DFT results

C on Si's site with added H near the interface of nitrided SiO2 on the polar faces of 4H-SiC, 5.8 Å into the 4H-SiC from interface 1, the Si face, (0001), of 4H-SiC against nitrided SiO2 by HSE06 (remark: one site in one model) -> total spin moment in charge state +1 0.00 Bohr magnetons
Sn_In defect near the interface between amorphous HfO2 and the amorphous In3GaZn2O8 beneath it, 0.9 Å from interface 2 in a-In3GaZn2O8, coordinated by 6 O by HSE06 (remark: one site in one model) -> total spin moment in charge state +1 0.00 Bohr magnetons, distance from the Sn atom to its nearest bonded neighbor, O, in the +1 charge state 2.030 Å, IAO charge of the Sn atom, charge state +1 1.71 e
O vacancy plus added H and F near the interface between amorphous Al2O3 and the amorphous SiO2 beneath it, 0.6 Å deep in a-Al2O3, measured from interface 1 by HSE06 (remark: one site in one model) -> total spin moment in charge state +2 0.00 Bohr magnetons
Si dangling bond (backed by two O and one Si) with As in place of the Si near the interface of SiO2 on Si(001) (model 2), 0.9 Å deep in a-SiO2, measured from interface 1 by HSE06 (remark: one site in one model) -> total spin moment in charge state 0 0.00 Bohr magnetons, distance from the As atom to its nearest bonded neighbor, O, in the 0 charge state 1.788 Å, IAO charge of the As atom, charge state 0 0.91 e
Sb-for-Se substitution in suspended single-layer penta-PdSe2 by HSE06 (remark: such sites, shapes and spins missed their lab check) -> total spin moment, charge state +1 0.0 Bohr magnetons, d_min(Sb–Se) in charge state +1 2.46 Å, Q_B(Sb) at q = +1 0.87 e, total spin moment, charge state 0 1 Bohr magnetons, d_min(Sb–Se) in charge state 0 2.53 Å, Q_B(Sb) at q = 0 0.68 e
near-interfacial K_i defect in an a-SiO2/a-InGaZnO4 stack, 2.0 Å into the amorphous SiO2 from interface 2, bonded to 6 O at charge +1 by HSE06 (remark: one site in one model) -> total spin moment in charge state +1 0.00 Bohr magnetons, distance from the K atom to its nearest bonded neighbor, O, in the +1 charge state 2.482 Å, IAO charge of the K atom, charge state +1 0.91 e
P incorporated in place of trivalent Si (bonded to three Si) near the interface of the HfSiO4/Si(001) stack, depth 0.7 Å in the Si, upper (001) face against HfSiO4, interface 1 by HSE06 (remark: one site in one model) -> total spin moment in charge state 0 0.00 Bohr magnetons, distance from the P atom to its nearest bonded neighbor, Si, in the 0 charge state 2.283 Å, IAO charge of the P atom, charge state 0 -0.26 e
(V_N + H) near the interface of polar-oriented GaN with overlying Si3N4, 5.1 Å into amorphous Si3N4 from interface 1 (Ga face, (0001), of GaN) by HSE06 (remark: one site in one model; the passivant doesn't stay bonded at the defect; its rebonding leaves an atom further out short of a bond; its depth differs with its charge) -> total spin moment in charge state +1 1 Bohr magnetons, distance from the H atom to its nearest bonded neighbor, N, in the +1 charge state 1.019 Å, IAO charge of the H atom, charge state +1 0.31 e, maximum Hirshfeld spin moment on a single atom (Si), charge state +1 0.53 Bohr magnetons
O vacancy with added N near the amorphous Al2O3/amorphous InGaZn4O7 interface, 1.0 Å deep in a-InGaZn4O7, measured from interface 1 by HSE06 (remark: one site in one model) -> total spin moment in charge state +4 1 Bohr magnetons, distance from the N atom to its nearest bonded neighbor, O, in the +4 charge state 1.313 Å, IAO charge of the N atom, charge state +4 0.13 e, maximum Hirshfeld spin moment on a single atom (N), charge state +4 0.52 Bohr magnetons
near-interface Sn_Ga plus H in an a-Al2O3/a-InGaZnO4 stack, 2.5 Å deep in a-InGaZnO4, measured from interface 2 by HSE06 (remark: one site in one model) -> total spin moment in charge state +2 0.00 Bohr magnetons
near-interface V_Si decorated with H at the Si3N4–Si(001) interface, 3.8 angstroms inside the silicon from interface 1 by HSE06 (remark: one site in one model; a broken-symmetry spin state) -> total spin moment in charge state -1 0.00 Bohr magnetons, distance from the H atom to its nearest bonded neighbor, Si, in the -1 charge state 1.493 Å, IAO charge of the H atom, charge state -1 -0.08 e, maximum Hirshfeld spin moment on a single atom (Si), charge state -1 -0.47 Bohr magnetons
O_i near the m-HfO2(001)/a-SiO2 interface, 6.3 Å into the monoclinic HfO2 from interface 1, bonded to 3 Hf + 1 O at charge +2, bonded to 3 Hf at charge -2 by HSE06 (remark: one site in one model; the defect moves or rebonds away from this site; its depth differs with its charge) -> total spin moment in charge state -2 0.00 Bohr magnetons, distance from the O atom to its nearest bonded neighbor, Hf, in the -2 charge state 2.014 Å, IAO charge of the O atom, charge state -2 -0.74 e